Simulation summary

Formula; Space group; System; Method; Mean-field Curie temperature by linear response [K]; Curie-Weiss temperature by linear response [K]; Magnon bandwidth by linear response [meV]
MgCo; Fd-3m, no. 227; transition: Curie; r2SCAN linear response; 1560; 1560; 905